{"formula": "diamond cubic Si", "sg": "Fd-3m", "case": "Ge on Si's site next to interstitial Co, charge +1, spin 1, about C2v symmetry, nucleus: Si with 4 Si at 2.36 to 2.39 Å and 1 Co at 2.73 Å, 2.73 Å from the atom with the most spin", "xc": "r²SCAN on HSE06 geometries", "remark": "the isotropic part lacks core polarization", "Si-29 contact hyperfine constant [MHz]": -6.82, "axial component b of the ²⁹Si hyperfine tensor (A∥ = a + 2b) [MHz]": 1.00}
{"formula": "4H-SiC", "sg": "P63mc", "case": "Si on C's site next to a vacancy of C, 4H polytype, charge -1, spin 1/2, on the quasi-cubic site of C and the quasi-cubic site of C, about C1 symmetry, nucleus: Si with 4 C at 1.89 to 1.90 Å, 6.07 Å from the atom with the most spin", "xc": "r²SCAN on HSE06 geometries", "remark": "the isotropic part lacks core polarization", "Si-29 contact hyperfine constant [MHz]": -24.6, "axial component b of the ²⁹Si hyperfine tensor (A∥ = a + 2b) [MHz]": -3.19}
{"formula": "beta-silicon nitride", "case": "Au incorporated on the Si sublattice, charge -2, spin 1/2, about C1 symmetry, nucleus: Si with 4 N at 1.65 to 1.75 Å, 3.17 Å from the atom with the most spin", "xc": "DD-PBE0 on HSE06 geometries", "remark": "the isotropic part lacks core polarization", "Si-29 contact hyperfine constant [MHz]": 3.93, "axial component b of the ²⁹Si hyperfine tensor (A∥ = a + 2b) [MHz]": -0.63}
{"formula": "zinc blende Si0.5Ge0.5", "case": "vacant Ge site, an ordered alloy, charge -2, spin 1, about D2d symmetry, nucleus: Si with 3 Ge at 2.43 to 2.50 Å, with the most spin, mean of 4 alike", "xc": "hybrid DFT (HSE06)", "remark": "a lower, rearranged state exists; the state is in doubt; the isotropic part lacks core polarization", "Si-29 contact hyperfine constant [MHz]": -232, "axial component b of the ²⁹Si hyperfine tensor (A∥ = a + 2b) [MHz]": -9.34}
{"formula": "alpha-quartz silicon dioxide", "case": "F incorporated on the O sublattice neighboring F incorporated on the O sublattice, charge -1, spin 1/2, about C1 symmetry, nucleus: Si with 1 F at 1.65 Å, 2 O at 1.70 Å and 1 Si at 2.35 Å, part of the defect and with the most spin", "xc": "DD-PBE0 on HSE06 geometries", "remark": "this charge is never the stable one; the isotropic part lacks core polarization", "Si-29 contact hyperfine constant [MHz]": -602, "axial component b of the ²⁹Si hyperfine tensor (A∥ = a + 2b) [MHz]": -43.1}
{"formula": "IGZO", "sg": "P2/m", "case": "Si incorporated on the Ga sublattice neighboring a vacant Ga site, Ga and Zn ordered in rows, charge -1, spin 1/2, about C1 symmetry, nucleus: Si with 4 O at 1.60 to 1.68 Å, part of the defect, 5.35 Å from the atom with the most spin", "xc": "DD-PBE0 on HSE06 geometries", "remark": "this charge is never the stable one; the isotropic part lacks core polarization", "Si-29 contact hyperfine constant [MHz]": 0.02, "axial component b of the ²⁹Si hyperfine tensor (A∥ = a + 2b) [MHz]": -0.09}
{"formula": "zircon-type hafnium orthosilicate", "case": "vacant O site neighboring H at an interstitial site, charge -2, spin 1/2, about C1 symmetry, nucleus: Si with 4 O at 1.58 to 1.64 Å, 3.23 Å from the atom with the most spin", "xc": "hybrid DFT (HSE06)", "remark": "the isotropic part lacks core polarization", "Si-29 contact hyperfine constant [MHz]": -13.9, "axial component b of the ²⁹Si hyperfine tensor (A∥ = a + 2b) [MHz]": -1.01}